{"compound": "D1a Ni4W", "system": "uniaxial ε_[110] = +2.4%, ε⊥ = 0", "method": "r2SCAN meta-GGA", "density of states within about 0.2 eV of the Fermi level [states/eV per atom]": 0.885, "energy relative to the unstrained cell [meV/atom]": 7.738, "uniaxial stress, positive in tension [GPa]": 8.812}
{"compound": "Zn3HgS3Te", "space_group": "R3m", "system": "+1.6% uniaxial strain parallel to [1-100]", "method": "PET-MAD-S 1.6+D3(BJ) (machine-learned potential)", "volume [Å³/atom]": 22.7}
{"compound": "VTaSi2P2", "space_group": "P4mm", "system": "in the unit cell of TaVSi2As2", "method": "HSE06 hybrid DFT", "density of states within about 0.2 eV of the Fermi level [states/eV per atom]": 0.171}
{"compound": "Ni2La2GeAs", "space_group": "P-6m2", "method": "vdW-DF3-opt2", "calculated band gap [eV]": 0.00}